Q: What does r²SCAN+rVV10 give for an O atom (in Cl2HO3Si; bonded to O and Si) of the adsorbed product of the step O-SiHCl2* + O3 → O-SiCl2(OOOH)* (earlier: SiHCl3 binds at O-H and loses Cl as HCl) on α-cristobalite SiO2(101) with 4.9 single silanols per nm² (coverage 0.61 per nm²) (remark: the product may have lower forms)?
A: The bond distance R(O–O) is 1.48 Å, the bond length d(O-Si) is 1.65 Å and the height h above the top non-H atom of the adsorbate-free slab is 2.1 Å.